DFT results

Formula, Symmetry, Case, Theory, Computed energy band gap [eV]
Zn2NiY3, No. 10, -, HSE06, 0.00
BiCuBaTe3, No. 11, "(0 1 0)-oriented surface, film 13.2 angstroms in thickness", WC, 0.83
Ni5FeP, No. 123, -, r2SCAN, 0.00
Fe3Co3Pt2Ni2, P4mm, "(110) surface, 7.9 Å film", HSE06, 0.00
Ta2FeS6, No. 12, "nanosheet, layer count 1", PBEsol+DMFT, 0.00
PdYAs, -, "thin film exposing the (100) face, about 14 Å thick, orientation given in the ordered crystal's axes, with lutetium in place of the outermost yttrium", HSEsol, 0.00
Ni2AuIn, P6mm, "(10-10) surface, 14.6 Å film", HSEsol, 0.00
Zn4Cd2S2Te3Se, No. 5, -, r²SCAN+SOC, 0.18
Ta6V7, R-3m, "(10-11) surface, 4.3 Å film", HSE06, 0.00
MnCr5Ta6, No. 71, "(0 0 1)-oriented surface, film 19.4 angstroms in thickness", HISS, 0.00
GeSi2, No. 141, "(1 0 0)-oriented surface, H-terminated 7.8 Å slab", HSE12s, 1.85
SrTeH2F4, No. 2, -, r2SCAN, 2.15
Rb6AsBi, No. 187, -, PBEsol, 0.00
Cu4Ag5, No. 139, "(1 0 1)-oriented surface, film 11.3 angstroms in thickness", HSE06, 0.00
TiHf2NbC4, R3m, "(11-20) surface, 6.4 Å film", PBEsol, 0.00
Al3Zr2, No. 43, "(1 0 0)-oriented surface, film 4.8 angstroms in thickness", HSE06, 0.00
TaCoBaO5, No. 15, "(0 1 0)-oriented surface, film 9.5 angstroms in thickness", HSE06, 2.56
rhombohedral NdOF, -, "(0001)-oriented surface, film 6.5 angstroms in thickness", r2SCAN, 1.91
ordered Ta1.5Nb0.5Mo, No. 123, "(1 1 0)-oriented surface, film 4.5 angstroms in thickness", HSE06, 0.00
Hg4CdSe2Te3, No. 8, -, HSE06, 0.00
InRuLa3, No. 194, "(10-10)-oriented surface, film 13.0 angstroms in thickness", HSEsol, 0.00
B4 MgS, -, "(11-20)-oriented surface, film 10.1 angstroms in thickness", LDA, 3.17
ZrSnBr6, No. 148, "(11-20)-oriented surface, film 17.1 angstroms in thickness", HSE06, 2.51
Zn3SSeTe, Imm2, "(100) surface, 4.0 Å film", LDA, 2.03
β-SrCN2, R-3m, -, PBEsol, 3.18
InAuPd4, No. 12, "(1 0 0)-oriented surface, film 8.4 angstroms in thickness", HISS, 0.00
Zn2CdO3, No. 119, "(1 0 0)-oriented surface, film 8.3 angstroms in thickness", HSE06, 2.06
FrAsSe3, No. 4, "(1 0 0)-oriented surface, film 14.8 angstroms in thickness", r2SCAN, 0.94
FeRuSrO6, No. 149, "(11-20)-oriented surface, film 5.0 angstroms in thickness", HSE06, 2.11
InPd2Sr, No. 194, "(10-10)-oriented surface, film 11.9 angstroms in thickness", HSE06, 0.00
ZrPdAg, P63/mmc, "(11-20) surface, 4.7 Å film", HSE03, 0.00
HfZrSeTe3, Cm, -, SCAN+rVV10, 0.00